DFT results

Within PET-OMat-S (machine-learned potential), Hf<sub>6</sub>TiMoC<sub>6</sub>N<sub>2</sub> (space group Imm2) is found to have an average volume per atom of 12 Å³/atom.
Within r²SCAN, Cu<sub>2</sub>W<sub>2</sub>O<sub>7</sub> (space group P-1) is found to have an average volume per atom of 12 Å³/atom.
Within r2SCAN+D3(BJ), Zr<sub>2</sub>Br<sub>3</sub>ClI<sub>4</sub> (space group P1) is found to have an average volume per atom of 36 Å³/atom.
MnCo<sub>8</sub> (space group I4/mmm) was studied in GGA-PBEsol, where its average volume per atom equals 11 Å³/atom.